First-principles data

DFT-r2SCAN run on NaKGeO3 (Pna21, No. 33), (100) face, Na (out of KNaGeO) termination above O, KGeO (out of KNaGeO), O, O and KNaGeO finished: outer atoms move out from slab middle (Na) = 0.12 Å
DFT-r2SCAN run on SrSb0.5Ru1.5O6 (P-31m, No. 162), random mixed crystal finished: volume = 14 Å³ per atom
DFT-HSE06 run on baddeleyite (ZrO2), complex of a chlorine substitutional on oxygen and a nitrogen substitutional on oxygen (remark: Cl_O–N_O(+6) may not be converged; the host may rearrange around Cl_O(+3)) finished: binding energy (positive if they attract) (Fermi level at the host's own trapped hole's level) = -0.71 eV
DFT-r2SCAN run on alumotantite (TaAlO4) finished: energy above hull = 0.0 meV/atom, cohesive energy = 7.03 eV/atom, density = 7.52 g/cm³, formation energy with spin-orbit coupling = -3.206 eV/atom [lab value: density 7.47 g/cm³ (alumotantite)]
DFT-r2SCAN run on TiSi (Cmcm, No. 63), dilute limit of Ru doping (remark: it replaces Ti) finished: heat of solution at saturation = 1.37 eV, change of volume = -3.1 Å³ per solute atom
r²SCAN with HSE06 band edges run on sinoite (Si2ON2), manganese substitutional on silicon, at the allowed chemical potentials that minimize its formation energy (remark: further charges may be stable) finished: formation energy with Fermi level in mid gap = 2.34 eV
DD-RSH-CAM run on stannite CdCu2SiTe4 (I-42m, No. 121), nickel substitutional on copper finished: transition level above valence band (+1/0) = 0.95 eV, transition level below conduction band (+1/0) = 0.55 eV
DFT-HSE06 run on Cd3O2S (Cc, No. 9), vacant cadmium site, Wyckoff site 4a, x = 0.06, y = 0.23, z = 0.51 (remark: further charges may be stable) finished: transition level above valence band (+1/0) = 1.13 eV, transition level below conduction band (+1/0) = 0.01 eV
DFT-HSE06 run on BaZn3V2O8(OH)2 (R-3m), V vacancy (remark: By its imaginary polar vibration the perfect crystal would distort at 0 K, and these numbers are for the undistorted form) finished: transition level above valence band (+2/+1) = 1.60 eV, transition level below conduction band (+2/+1) = 3.05 eV
r²SCAN+rVV10 run on Sr3Ga2As4 (C2/c), (110) surface, ending in As over Ga, from the bulk band edges finished: ionization potential = 3.6 eV
DFT-HSE06 run on ZrHfO4 (Pc, No. 7), complex of a silicon substitutional on hafnium and a vacant zirconium site, compositionally ordered alloy (remark: Si_Hf–v_Zr(-4) may not be converged; Si_Hf–v_Zr can rearrange into a lower defect; some electrons of Si_Hf(-2) may be the host's own; v_Zr can rearrange into a lower defect) finished: binding energy (positive if they attract) (Fermi level at the conduction band's bottom) = 0.48 eV
r²SCAN with HSE06 band edges run on K6Si2O7 (P21/c, No. 14), terbium substitutional on potassium, 4e (0.29, 0.53, 0.05), under optimal growth conditions for forming this defect (remark: further charges may be stable) finished: formation energy with Fermi level at valence band top (charge +2) = -5.35 eV
DD-RSH-CAM run on TiMg4N4 (P-1, No. 2), titanium on the magnesium site, crystallographic site 2i, (x, y, z) = (0.25, 0.74, 0.5) (remark: further charges may be stable) finished: transition level above valence band (+2/+1) = 2.19 eV, transition level below conduction band (+2/+1) = 1.06 eV
DFT-r2SCAN run on spinel Rh2NiS4, (110) face, RhS2 termination above NiRhS2 and, on the other side, NiRhS2 termination above RhS2 finished: mean surface energy = 1.05 J/m², mean tensile surface stress averaged over directions = 0.5 N/m
r²SCAN+rVV10 run on SrSbAs (P21/m), (001) surface, ending in half a plane of Sr over As finished: work function = 2.4 eV
r²SCAN with HSE06 band edges run on rhombohedral alite (Ca3SiO5), aluminum substitutional on silicon, Wyckoff site 3a, x = 0, y = 0, z = 0.66 (remark: further charges may be stable; The perfect crystal gains by a distortion that a defect or a carrier set off in another calculation, so it is probably unstable at 0 K, and these numbers are for the undistorted form) finished: zero phonon line (electron capture at charge 0) = 3.41 eV, relaxation energy (electron capture at charge 0) = 1.23 eV, mean phonon energy (electron capture at charge 0) = 57 meV, lower bound on the Huang Rhys factor (electron capture at charge 0) = 21.4, classical barrier to nonradiative capture (electron capture at charge 0) = 0.97 eV, emission peak if radiative (electron capture at charge 0) = 2.18 eV
r²SCAN with HSE06 band edges run on CuGePS (R3m, No. 160), phosphorus on the sulfur site, at the allowed chemical potentials that minimize its formation energy finished: formation energy with Fermi level in mid gap = 0.84 eV
DFT-HSE06 run on monoclinic Ga2O3, complex of a sulfur substitutional on oxygen and a sulfur substitutional on oxygen (remark: S_O–S_O(+4) may not be converged; the host may rearrange around S_O–S_O(+4); shallow levels aren't counted) finished: highest stable charge = 4 e
r²SCAN+rVV10 with HSE06 band edges run on CdHgTe2 (P-4m2, No. 115), tellurium on the cadmium site, at the allowed chemical potentials that minimize its formation energy (remark: further charges may be stable) finished: formation energy with Fermi level in mid gap = 1.36 eV
DFT-r2SCAN run on SrP7 (P21/c, No. 14), (001) face, P termination above Sr finished: empty surface states below conduction bottom = 0.56 eV, tensile surface stress averaged over directions = 0.3 N/m
DFT-HSE06 run on Rb2LiLaB2O6 (P21/c, No. 14), (010) face, 2 O termination above B, from the bulk band edges finished: electron affinity = 0.6 eV
DFT-HSE06 run on Ca2TeI2 (R-3m, No. 166) finished: calculated layer band gap = 3.46 eV
DFT-r2SCAN run on SnS2 (Fd-3m), (210) surface, ending in 0.5 S (out of SnS2) over SnS1.5 (out of SnS2) and SnS2, from the bulk band edges finished: ionization potential = 6.5 eV [lab value: SnS2 (P-3m1): ionisation energy 6.54 eV]
DFT-r2SCAN run on PtBaO3 (P63mc, No. 186), (11-20) face, O termination above BaPtO finished: filled surface states above valence top = 0.62 eV, tensile surface stress averaged over directions = -0.2 N/m